First-principles data

bare Ru(0001) versus 4H-SiC(0001), with one OH on each top Si atom, initial uptake of bis(ethylcyclopentadienyl)ruthenium after the inhibitor aniline (100 Pa; a full layer wherever it stays), precursor at 10 Pa by transition-state theory on r²SCAN+rVV10 (no better than guessing on published processes) (remark: this method missed its lab check on sticking probabilities; first steps on ideal surfaces, not a film's selectivity; this approach missed its lab check on selectivity; uptake on Ru(0001) may be too high; uptake on hydroxylated SiC may be too high) -> log10(rate on Ru(0001) / rate on hydroxylated SiC) at 150 °C 31.0, log10(rate on Ru(0001) / rate on hydroxylated SiC) at 250 °C 26.3, log10(rate on Ru(0001) / rate on hydroxylated SiC) at 350 °C 23.0
a free-standing (101) film of 8 cation layers cut from polar orthorhombic (Pca21) HfO2, polar axis c, at +3% biaxial strain, with 1 × (OH⁻ added on the positive face and H⁺ added on the negative face) per 39 Å² cell by r²SCAN+rVV10 (remark: not checked against measurements; sensitive to the arrangement of H; the k-mesh can miss a band edge) -> ionization energy at the positive polar face 7.05 eV, IE of the P⁻ face 5.29 eV, electron affinity of the positive polar surface 3.43 eV, electron affinity E_vac − E_C on the side with negative bound polarization charge 1.67 eV, calculated VBM–CBM gap (counting any surface states) 3.62 eV
reactant complex for gas-phase oxidative addition of HI to Ru(CO)4 to give RuHI(CO)4, singlet by ωB97X-D3(BJ) -> I-H bond length (bond that breaks during the reaction) 1.62 Å, iodine-hydrogen bond order from Mayer analysis for the bond that the reaction breaks 0.94, separation of the ruthenium and iodine atoms between which the reaction forms a bond 2.70 Å, Mayer bond order of the new Ru–I bond made by the reaction 0.62, separation of the ruthenium and hydrogen atoms between which the reaction forms a bond 3.50 Å, Mayer bond order of the new Ru–H bond made by the reaction 0.00
gaseous Si(OH)3(OMe), name: trihydroxy(methoxy)silane by ωB97M-V//ωB97X-D3(BJ) -> weight of O-centered 2p orbitals in the vertical-ionization hole orbital 77 %, weight of H-centered 1s orbitals in the vertical-ionization hole orbital 13 %, weight of C-centered 2p orbitals in the vertical-ionization hole orbital 7 %, root-mean-square radius of the orbital emptied on vertical ionisation 1.5 Å